First-principles data

Task: estimate the r²SCAN result for Pt2Sn in I4/mmm.
Answer: shear modulus μ 42 GPa and Young's modulus (Y) 116 GPa

Q: What does r²SCAN give for Zr2Co17 in R-3m?
A: The shear modulus μ is 81 GPa and the Young's modulus (Y) is 212 GPa.

Task: estimate the r²SCAN result for AgAuO2 in P21/c.
Answer: shear modulus μ 21 GPa and Young's modulus (Y) 58 GPa

Q: What does r²SCAN give for Ti3SiN in Cmcm?
A: The shear modulus μ is 120 GPa and the Young's modulus (Y) is 296 GPa.

Q: What does r²SCAN give for CaCd4S5 in P3m1?
A: The shear modulus μ is 11 GPa and the Young's modulus (Y) is 32 GPa.

Task: estimate the r²SCAN result for RhTi7(CO3)16 in P-1.
Answer: shear modulus μ 30 GPa and Young's modulus (Y) 72 GPa

Task: estimate the r2SCAN+rVV10 result for As2Te2S in R-3m.
Answer: shear modulus μ 23 GPa and Young's modulus (Y) 58 GPa

Q: What does r2SCAN+rVV10 give for Bi3O3S in R-3?
A: The shear modulus μ is 29 GPa and the Young's modulus (Y) is 70 GPa.